DFT results

substitutional Zn on an Al site near the amorphous Al2O3/amorphous InGa3Zn2O8 interface (d = 0.7 Å from interface 1 into a-Al2O3, local coordination 6 × O) was studied in r²SCAN (remark: one site in one model; shallow levels aren't counted), where its Fermi-level-independent charge state in the band gap of amorphous InGa3Zn2O8 equals -1 e.